Calculated properties

A W atom occupying a Hf lattice site paired with an Al atom occupying a Zr lattice site in ordered Hf0.5Zr0.5O2 (Pc) (polar orthorhombic phase, Hf and Zr in alternate (001) planes, charge -1, spin 1, about C1 symmetry, nucleus: Zr with 7 O at 2.04 to 2.28 Å, 3.46 Å from the atom with the most spin) was studied in r²SCAN on HSE06 geometries, where its Voronoi spin population of the atom equals 0.007 electrons.

An O atom (bonded to 4 Zn; 3.38 Å from the defect) at an O vacancy (charge 0; the missing O was bonded to 1 Ga and 2 Zn; nearest metals Ga at 1.5 Å, Zn at 1.5 Å, Zn at 1.8 Å, Ga at 3.1 Å and Zn at 3.2 Å) in a-Ga-Zn-O (cation ratio Ga:Zn = 1:5) was studied in DFT (r2SCAN) (remark: not checked against measurements; a learned potential made the glass; with the core hole its sign may differ), where its initial-state O 1s core-level binding energy shift relative to the O average in the defect-free film equals -0.54 eV and its initial-state O 1s core-level binding energy shift relative to the same atom in the defect-free structure equals 0.03 eV.

The reaction Ge-O + HCl → Ge-Cl + H-O of one molecule with one Ge-O bond in a-GeO2 (at one 1.75 Å bond picked as typical, with the attacked Ge bonded to 4 O, and the leaving O to 2 Ge at an angle of 126° to the bond) was studied in rev-vdW-DF2 on r²SCAN+rVV10 geometries (remark: the same calculation in r2SCAN+rVV10 missed its lab check on reaction energies; a learned potential made the glass), where its energy of reaction from the separated gas molecule and glass, negative when energetically favored equals 0.39 eV.

polar orthorhombic (Pca21) Hf0.5Zr0.5O2 with Ba on 6.25% of the cation sites and W on 6.25% of the cation sites (stress-free, one quasi-random Hf14Zr14Ba2W2O64 cell, uniform polarization reversal through the tetragonal structure) was studied in DFT (r2SCAN) (remark: the same calculation in r2SCAN+rVV10 missed its lab check; the tetragonal structure is distorted; real films switch at far lower fields), where its homogeneous-switching coercive field from the path's steepest slope, forward equals 8.6 MV/cm and its intrinsic Ec from the steepest slope of the path (backward) equals 20.6 MV/cm.